According to harmonic transition-state theory on RPBE//rev-vdW-DF2, the reaction of adsorbed Zn(C2H5) with adsorbed MoO2F2 to form adsorbed Zn(C2H5)F and MoO2F on Mo(110) (remark: only an estimate, as no saddle converged) has a lg(k_f/s⁻¹) at 200 °C, site-normalised, unit coverages of 5.0, a lg(k_f/s⁻¹) at 300 °C, site-normalised, unit coverages of 6.4, a lg(k_f/s⁻¹) at 400 °C, site-normalised, unit coverages of 7.3 and a log₁₀(k_−1/s⁻¹), reverse step, per site with θ = 1 for each reacting adsorbate, T = 300 °C of 13.1.